First-principles data

| compound | symmetry | case | theory | remark | result | measured |
|---|---|---|---|---|---|---|
| (10-11)-oriented rhombohedral Sc$_4$HfN$_4$ surface | R-3m, no. 166 | 8.2-Å-thick slab | HSE03 | doubtful: it includes the strain energy of another functional's geometry | surface energy 2.33 J/m2 | - |
| tetragonal ZrInTe | P4/nmm, no. 129 | P$_{\mathrm{Te}}$ defect, sublattice concentration 1/8 | DFT-PBEsol | - | energy of substitution 0.37 eV | - |
| Bi2MoO6 | P42/mnm | Sb substituting for Bi, 1 in 8 | DFT-HSE06 | - | theoretical largest energy gap near the Fermi level 1.814 eV; theoretical HOMO-LUMO gap 1.814 eV | undoped Bi2MoO6 (Pca21): band gap = 2.7 eV (approximate value) |
| rhombohedral VSe$_2$ (vanadium diselenide) | R3m, no. 160 | 2D sheet, 1 ML | rVV10 | - | heat of formation -0.55 eV/atom | - |